Computed values

CaSeO3 [Pnma]
functional: HSE06@PBE
calculated smallest direct gap: 5.748 eV

GeBiSbSe4, 2D sheet
functional: r2SCAN+rVV10
remark: doubtful
CBM depth below vacuum: 4.76 eV

In2AlSb3 [P3m1], (11-20) slab, slab thickness = 9.1 Å
functional: LAK
IP: 4.85 eV

Sc2TaNbO8 [C2]
functional: PBE
mean interatomic distance between tantalum and its 4 nearest neighbouring atoms: 1.919 Å
mean interatomic distance between niobium and its 4 nearest neighbouring atoms: 1.905 Å

ZnCdNi4O8 [F-43m]
functional: WC
remark: doubtful: it includes the strain energy of another functional's geometry
E_mix (ref. CdNi2O4 and ZnNi2O4, both Fd-3m): 12.85 meV atom⁻¹

GeTe, (100) film, about 12 Å thick
functional: revPBE
CBM depth below vacuum: 3.84 eV

Cd2SiO4 [Pbam]
functional: LDA
formation enthalpy: -1.98 eV atom⁻¹

CsRbMnF6 [F-43m]
functional: LDA
largest on-site spin moment: 2.838 μ_B